Computed values

crystal  symmetry  case  method  remark  result
BeMgSn$_2$P$_4$  I$\bar{4}$2m  -  rVV10  -  heat of formation -0.29 eV per atom
stannite Cu$_2$ZnSiTe$_4$  -  biaxially strained by +2.4% in the (100) plane  DFT-PBEsol  -  volume per atom 26.5 Å³/atom
In4Ni4BiSb3  P-43m  -  DFT-r2SCAN  -  density of electronic states g(E) within roughly 0.4 eV on either side of the Fermi level 0.398 states/eV per atom
beryllium silver tin telluride BeAg₂SnTe₄  I4̄, #82  -  DFT-PBEsol  -  conduction-band effective mass 0.18 mₑ
Cs$_2$PdH$_6$  Fm$\bar{3}$m  -  PET-OMAD-S (machine-learned potential)  without LO-TO splitting  maximum zone-center phonon frequency (no LO-TO splitting) 1956 1/cm
TiTeH$_2$  R$\bar{3}$m  cell parameters taken from HfTeH$_2$  rSCAN  -  density of electronic states g(E) within roughly 0.2 eV on either side of the Fermi level 0.173 states/eV per atom
BaSe$_2$S  P$\bar{4}$2$_1$m  -1% [100] uniaxial strain  HISS  -  calculated direct gap E$_g$,dir 2.416 eV
CoAl$_2$  Fm$\bar{3}$m  -  DFT-PBEsol  -  volume per atom 14.7 Å³/atom
Hf2InN  R3m  -  HSEsol  -  density of electronic states g(E) within roughly 0.2 eV on either side of the Fermi level 0.280 states/eV per atom; average electron speed at the Fermi level 6.099 10⁵ m/s
Mg$_4$LaCd  P4/mmm  -  DFT-r2SCAN  -  heat of formation -0.09 eV per atom
GeNb3C3Sn  Amm2  -  OFR2  -  calculated band gap 0.00 eV
Cd2Sn2P3Sb  C2  +3% biaxial strain in the (010) plane  DFT-HSE06  -  calculated band gap 0.52 eV
HfV3C4  Pm-3m  -  DFT-HSE06  -  calculated band gap 0.00 eV
Y$_3$Rh$_2$Ag  P4/mmm  -  DFT-HSE06  doubtful: it includes the strain energy of another functional's geometry  heat of formation -0.82 eV per atom
wurtzite GaN  P63mc  -1% biaxial strain in the (10-10) plane  TM  doubtful: the cell isn't fully relaxed  E$_{strain}$ 2.874 meV/atom; mean biaxial stress (tension positive) -4.260 GPa
AgRhO$_2$  P6$_3$/mmc  -  M05-2X  -  calculated direct gap E$_g$,dir 6.059 eV